DFT results

We ran r2SCAN+rVV10 on a shorted capacitor of polar (Pca21) Hf0.5Zr0.5O2 (001) between N-ended TiN(111) electrodes (8 cation planes thick, ordered alloy, rock-salt TiN strained to fit the film, abrupt single-domain model, polarization counted from cubic fluorite, with 1 O removed for each outermost cation at its top interface, polarized away from the top interface) (remark: not checked against measurements; an electrode reconstructed in the reference capacitor; includes any change in the interface's reconstruction) and found that its reduction energy of the stoichiometric interface (relative to O2 at 0 K, uncorrected) is 1.62 eV per O removed.

We ran LDA on r2SCAN+rVV10 geometries on an MFM capacitor at 0 V (ferroelectric: Pca21 Hf0.5Zr0.5O2 (001), both electrodes: Si-terminated CoSi2 (001)) (8 cation planes thick, ordered alloy, fluorite-type CoSi2 strained to fit the film, abrupt single-domain model, polarization counted from cubic fluorite, with 1/2 O removed for each outermost cation at its top interface, polarized toward the top interface) (remark: not checked against measurements; the electrode is strained by up to 5.1%; includes any change in the interface's reconstruction) and found that its reduction energy of the stoichiometric interface (relative to O2 at 0 K, uncorrected) is 5.02 eV per O removed.